Computed values

crystal & system & method & remark & C-H distance in the transition state (breaking bond) [Å] & magnitude of the transition state's imaginary frequency (rigid slab) [cm-1] & net Bader charge on the adsorbate in the transition state [e] & zero-point correction to the forward barrier [eV] \\
\hline
reaction Ru(cymene)(chd)* → Ru(cyclo[C(CH(CH2)(CH3))CHCHC(CH3)CHCH])(chd)* + H* on Ru(10-15) precovered with 11.8 H per nm² & 1.69 nm² cell, chd: 1,3-cyclohexadiene, cymene: p-cymene & rev-vdW-DF2 & the barrier may be far too high, as the path may not begin at the reactant's lowest pose & 1.49 & 714 & -0.61 & -0.10 \\
reaction Rh(MeCp)(chd)* → Rh(cyclo[CH2CHCHCHCHCH])(MeCp)* + H* on Rh(211) precovered with 7.9 O per nm² & 1.78 nm² cell, chd: 1,3-cyclohexadiene & rev-vdW-DF2 & the surface itself rearranges; the layer rearranges into a higher form than its reference, and a lower one may exist & 1.56 & 833 & 0.21 & -0.10 \\
elementary step CH$_{3}$CH$_{2}$OH* → CH$_{3}$CHOH* + H* over Mo(110) in the presence of 1.7 adsorbed PhEt molecules per nm² & 1.75 nm² cell, PhEt: ethylbenzene & rev-vdW-DF2 & the search may have missed a lower arrangement of the layer & 1.50 & 1064 & -0.44 & -0.18 \\
dissociation of adsorbed CH$_{3}$CH(CH$_{3}$)NCH$_{2}$ into adsorbed CH$_{3}$CH(CH$_{3}$)NCH and H on Ni/Si-terminated NiSi(010) (b < a < c setting) & - & rev-vdW-DF2 & - & 1.59 & 968 & -1.23 & -0.20 \\
reaction cyclo[CH$_{2}$CH$_{2}$CH$_{2}$CH$_{2}$CH]* → cyclo[CH$_{2}$CH$_{2}$CH$_{2}$CHCH]* + H* on Al/Cu-terminated θ-CuAl$_{2}$(101) & - & rev-vdW-DF2 & - & 1.67 & 726 & -0.74 & -0.16 \\
reaction Co(tmeda)* → Co(CH3N(CH2)CH2CH2N(CH3)CH3)* + H* on Co/Si-terminated CoSi2(110) & tmeda: tetramethylethylenediamine & rev-vdW-DF2 & - & 1.56 & 891 & -0.03 & -0.21 \\
reaction Ni(iPr-dad)2* → Ni(CH3CH(CH3)NCHCHNC(CH3)CH3)(iPr-dad)* + H* on Al/Ni-terminated NiAl(110) precovered with 21.9 Ni per nm² & 1.64 nm² cell, iPr-dad: 1,4-diisopropyl-1,4-diazabutadiene & rev-vdW-DF2 & - & 1.70 & 814 & -0.55 & -0.20 \\
reaction Ir(cod)(Cp)* → Ir(cyclo[CCHCHCHCH])(cod)* + H* on Ir(211) precovered with 5.5 H per nm² & 1.82 nm² cell, cod: 1,5-cyclooctadiene & rev-vdW-DF2 & the barrier may be far too high, as the path may not begin at the reactant's lowest pose & 1.36 & 192 & 0.04 & -0.26 \\
the reaction CH2CHCH* → CHCHCH* + H* on Pt(111) & - & rev-vdW-DF2 & - & 1.54 & 808 & -0.03 & -0.13 \\
the reaction CH3CH2CH2* → CH3CH2CH* + H* on Al/Cu-terminated η2-CuAl(001) (axes b < c < a) & - & rev-vdW-DF2 & the barrier may be too low, as DFT didn't follow the whole path & 1.91 & 579 & -1.16 & -0.16 \\
loss of one H atom from adsorbed CHOH to the surface, forming COH* and H*, on Al-terminated Ni$_{2}$Al$_{3}$(10$\bar{1}$1) & - & rev-vdW-DF2 & - & 1.81 & 790 & -1.65 & -0.16 \\
surface reaction CH$_{2}$C_ads → CHC_ads + H_ads on RuAl(110), Al/Ru termination & - & rev-vdW-DF2 & - & 1.54 & 788 & -0.67 & -0.15 \\